Relaxed structures from a DFT study of these cases:
- Ga on Co's site in CoSi2 (Fm-3m)
- Ga on Si's site in CoSi2 (Fm-3m)
- an added Ga atom in CoSi2 (Fm-3m)

They can include metastable forms and reference structures, such as a clean host or a free molecule. Learned potentials proposed many of the starting structures, and made any amorphous part.

A periodic cell (Co64GaSi128), relaxed in r2SCAN:
193
Lattice="0 10.632 10.632 10.632 0 10.632 10.632 10.632 0" pbc="T T T"
Co 7.974 7.974 0.003
Si 6.658 6.658 1.336
Si 9.29 9.29 1.336
Si 1.147 1.147 1.411
Si 4.169 4.169 1.411
Co 2.658 2.658 2.403
Co 2.658 0.06 2.675
Co 0.06 2.658 2.675
Co 5.256 2.658 2.675
Co 2.658 5.256 2.675
Si 6.655 3.989 3.995
Si 9.304 6.644 3.985
Si 3.989 6.655 3.995
Si 6.653 6.653 3.983
Si 6.644 9.304 3.985
Si 9.295 9.295 3.983
Si 11.959 9.293 3.995
Si 9.293 11.959 3.995
Si 4.055 1.261 4.06
Si 1.261 4.055 4.06
Si 4.055 4.055 4.06
Si 11.893 11.893 4.06
Co 2.658 2.658 5.192
Co 5.345 5.345 5.34
Co 10.63 5.318 5.316
Co 7.974 7.974 5.313
Co 5.318 10.63 5.316
Co 10.603 10.603 5.34
Si 6.648 1.33 6.65
Si 3.984 3.984 6.63
Si 6.648 3.986 6.65
Si 9.299 3.986 6.64
Si 1.33 6.648 6.65
Si 3.986 6.648 6.65
Si 9.303 6.645 6.644
Si 11.962 6.649 6.64
Si 3.986 9.299 6.64
Si 6.645 9.303 6.644
Si 11.962 9.299 6.65
Si 14.618 9.299 6.65
Si 6.649 11.962 6.64
Si 9.299 11.962 6.65
Si 11.964 11.964 6.63
Si 14.616 11.964 6.63
Si 9.299 14.618 6.65
Si 11.964 14.616 6.63
Si 6.66 6.66 6.661
Si 9.288 9.288 6.661
Co 7.972 0.003 7.975
Co 10.633 2.658 7.975
Co 7.972 5.313 7.975
Co 13.29 5.315 7.975
Co 0.003 7.972 7.975
Co 5.313 7.972 7.975
Co 10.634 7.976 7.975
Co 15.945 7.976 7.975
Co 2.658 10.633 7.975
Co 7.976 10.634 7.975
Co 13.29 10.65 7.958
Co 5.315 13.29 7.975
Co 10.65 13.29 7.958
Co 15.93 13.29 7.958
Co 7.976 15.945 7.975
Co 13.29 15.93 7.958
Si 11.852 4.096 9.212
Si 4.096 11.852 9.212
Si 9.271 1.33 9.3
Si 6.633 3.981 9.297
Si 9.271 3.986 9.3
Si 3.981 6.633 9.297
Si 6.642 6.642 9.306
Si 9.286 6.662 9.292
Si 11.962 6.677 9.3
Si 14.617 6.677 9.3
Si 1.33 9.271 9.3
Si 3.986 9.271 9.3
Si 6.662 9.286 9.292
Si 9.306 9.306 9.306
Si 11.967 9.315 9.297
Si 14.613 9.315 9.297
Si 17.274 9.306 9.306
Si 6.677 11.962 9.3
Si 9.315 11.967 9.297
Si 11.962 11.962 9.304
Si 14.618 11.962 9.304
Si 17.265 11.967 9.297
Si 6.677 14.617 9.3
Si 9.315 14.613 9.297
Si 11.962 14.618 9.304
Si 14.618 14.618 9.304
Si 9.306 17.274 9.306
Si 11.967 17.265 9.297
Co 5.314 5.314 10.628
Co 10.607 5.34 10.619
Co 7.974 7.974 10.635
Co 13.29 7.981 10.64
Co 5.34 10.607 10.619
Co 10.634 10.634 10.628
Co 15.946 10.634 10.628
Co 7.981 13.29 10.64
Co 13.29 13.29 10.629
Co 18.599 13.29 10.64
Co 10.634 15.946 10.628
Co 13.29 18.599 10.64
Si 9.266 3.984 11.965
Si 11.779 4.169 12.043
Si 6.642 6.642 11.964
Si 9.29 6.658 11.968
Si 11.964 6.682 11.965
Si 14.616 6.682 11.965
Si 3.984 9.266 11.965
Si 6.658 9.29 11.968
Si 9.306 9.306 11.964
Si 11.958 9.319 11.962
Si 14.621 9.319 11.962
Si 17.274 9.306 11.964
Si 4.169 11.779 12.043
Si 6.682 11.964 11.965
Si 9.319 11.958 11.962
Si 11.962 11.962 11.958
Si 14.618 11.962 11.958
Si 17.261 11.958 11.962
Si 19.898 11.964 11.965
Si 6.682 14.616 11.965
Si 9.319 14.621 11.962
Si 11.962 14.618 11.958
Si 14.618 14.618 11.958
Si 17.261 14.621 11.962
Si 9.306 17.274 11.964
Si 11.958 17.261 11.962
Si 14.621 17.261 11.962
Si 11.964 19.898 11.965
Co 10.64 7.975 13.293
Co 15.94 7.975 13.293
Co 7.975 10.64 13.293
Co 13.29 10.636 13.29
Co 18.604 10.64 13.293
Co 10.636 13.29 13.29
Co 15.944 13.29 13.29
Co 7.975 15.94 13.293
Co 13.29 15.944 13.29
Co 18.604 15.94 13.293
Co 10.64 18.604 13.293
Co 15.94 18.604 13.293
Si 9.295 6.653 14.615
Si 11.959 6.655 14.627
Si 6.653 9.295 14.615
Si 9.304 9.304 14.617
Si 11.963 9.311 14.62
Si 14.617 9.311 14.62
Si 6.655 11.959 14.627
Si 9.311 11.963 14.62
Si 11.959 11.959 14.617
Si 14.621 11.959 14.617
Si 17.269 11.963 14.62
Si 9.311 14.617 14.62
Si 11.959 14.621 14.617
Si 14.621 14.621 14.617
Si 17.269 14.617 14.62
Si 19.925 14.621 14.627
Si 11.963 17.269 14.62
Si 14.617 17.269 14.62
Si 17.276 17.276 14.617
Si 14.621 19.925 14.627
Co 7.974 7.974 15.945
Co 13.29 7.972 15.944
Co 10.63 10.63 15.948
Co 7.972 13.29 15.944
Co 13.29 13.29 15.945
Co 18.608 13.29 15.944
Co 15.95 15.95 15.948
Co 13.29 18.608 15.944
Co 21.235 15.977 15.972
Co 15.977 21.235 15.972
Si 9.303 9.303 17.276
Si 11.962 9.299 17.272
Si 9.299 11.962 17.272
Si 11.959 11.959 17.25
Si 14.621 11.959 17.25
Si 11.959 14.621 17.25
Si 14.621 14.621 17.25
Si 17.281 14.618 17.272
Si 14.618 17.281 17.272
Si 17.277 17.277 17.276
Si 19.92 17.292 17.293
Si 17.292 19.92 17.293
Si 11.852 11.852 19.844
Si 14.728 14.728 19.844
Si 17.294 17.294 19.924
Si 19.918 19.918 19.924
Ga 13.29 13.29 21.233
Co 15.972 15.972 21.251
Co 21.239 21.239 21.251
